{"compound": "amorphous HfO2 with 6.7×10¹⁴ OH/cm²", "system": "reaction O-H* + Hf(NMe2)4 → O-Hf(NMe2)3* + HNMe2 (Hf(NMe2)4 = tetrakis(dimethylamido)hafnium) at a full inhibitor layer of butyltrihydroxysilane (bound by Si(nBu)(OH)3 + OH* → SiC4H11O3* + H2O; 4.2 per nm²), lateral cell area 1.19 nm², under 10 Pa of gas", "method": "transition-state theory on HSE06-D3(BJ)//r2SCAN+rVV10", "remark": "not checked against measurements; from a constrained structure, not a true saddle; one patch of a glass that a learned potential made; other bonds change too; the final products' energy is unknown; the reference layer relaxed to a lower form; with estimated vibrations", "log10(net TOF / s⁻¹) at 150 °C, without competing reactions": -66.7, "log10(net TOF / s⁻¹) at 250 °C, without competing reactions": -55.0, "log10(net TOF / s⁻¹) at 350 °C, without competing reactions": -47.0}